Ni2LaP2 in No. 139, under 5 GPa pressure; r2SCAN meta-GGA; ρλ along the c-axis 12.51 10⁻¹⁶ Ω m²
TaRu5 in P4/mmm, on the lattice of TaCu5; DFT (PBEsol); ρλ along the c-axis 8.629 10⁻¹⁶ Ω m²
Cu2La2GeSi in No. 99; r2SCAN meta-GGA; ρλ along the c-axis 85.76 10⁻¹⁶ Ω m²
ZrMoN in P4/nmm; r2SCAN meta-GGA; ρλ along the c-axis 12.95 10⁻¹⁶ Ω m²